{"compound": "PtB", "space_group": "I4/mmm", "system": "(100) surface, 9.5 Å film", "method": "DFT (LDA)", "remark": "doubtful: it includes the strain energy of another functional's geometry", "surface energy γ [J/m²]": 2.46}
{"compound": "Ti2HgBr4", "space_group": "C2/m", "system": "(010) face, 3.4 Å thick film", "method": "DFT-r2SCAN", "surface energy γ [J/m²]": 0.26}
{"compound": "YGe", "space_group": "Pnma", "system": "(100) face, 7.9 Å thick film", "method": "optB86b-vdW", "remark": "doubtful: it includes the strain energy of another functional's geometry", "surface energy γ [J/m²]": 1.73}
{"compound": "RbK2Bi", "space_group": "P-6m2", "system": "(11-20) surface, 6.2 Å film", "method": "DFT-r2SCAN", "surface energy γ [J/m²]": 0.19}
{"compound": "InGaAl2O6", "space_group": "C2/c", "system": "(001) face, 10.4 Å thick film", "method": "rMS-RPBEl", "remark": "doubtful: it includes the strain energy of another functional's geometry", "surface energy γ [J/m²]": 0.84}
{"compound": "BeCN2", "space_group": "I-4m2", "system": "(100) face, 8.9 Å thick film", "method": "DFT-r2SCAN", "surface energy γ [J/m²]": 0.51}
{"compound": "pyrite-type PbO2", "system": "(001) face, 10.8 Å thick film", "method": "r2SCAN+rVV10", "surface energy γ [J/m²]": 1.34}
{"compound": "HfTiGe4", "space_group": "C2/m", "system": "(110) face, 8.9 Å thick film", "method": "DFT-r2SCAN", "remark": "doubtful: it includes the strain energy of another functional's geometry", "surface energy γ [J/m²]": 1.14}
{"compound": "Ti8Ir2Ga", "space_group": "C2/m", "system": "(110) face, 4.1 Å thick film", "method": "DFT-PBEsol", "surface energy γ [J/m²]": 2.20}
{"compound": "CrPd2Au6", "space_group": "C2/m", "system": "(010) face, 6.0 Å thick film", "method": "DFT-PBEsol", "remark": "not the ground state", "surface energy γ [J/m²]": 1.50}
{"compound": "Ti2Pd2Ag", "space_group": "P4/mbm", "system": "(100) surface, 11.1 Å film", "method": "DFT-PBEsol", "surface energy γ [J/m²]": 2.05}
{"compound": "Hf4ZrC2N3", "space_group": "C2/m", "system": "(100) surface, 14.0 Å film", "method": "PET-OMAD-S (machine-learned potential)", "surface energy γ [J/m²]": 3.05}
{"compound": "Ni6Zn2N", "space_group": "Fm-3m", "system": "(111) surface, 4.2 Å film", "method": "PET-OMat-S (machine-learned potential)", "surface energy γ [J/m²]": 1.69}
{"compound": "RhPt4Al5", "space_group": "P4/m", "system": "(101) face, 5.6 Å thick film", "method": "DFT (LDA)", "remark": "doubtful: it includes the strain energy of another functional's geometry", "surface energy γ [J/m²]": 1.97}
{"compound": "PdAu8", "space_group": "I4/mmm", "system": "(110) face, 12.2 Å thick film", "method": "DFT-PBEsol", "surface energy γ [J/m²]": 1.20}
{"compound": "FePt2Ga", "space_group": "I4/mmm", "system": "(100) face, 7.8 Å thick film", "method": "SCAN+rVV10", "remark": "doubtful: it includes the strain energy of another functional's geometry", "surface energy γ [J/m²]": 2.16}